Calculated properties

- ScHf4 [I4/m]: r²SCAN density 11.12 g/cm³, mean distance to the nearest neighbour 3.148 Å, lattice constant a 7.115 Å, lattice constant c 4.476 Å, mean distance from Hf to its 12 nearest neighbours 3.175 Å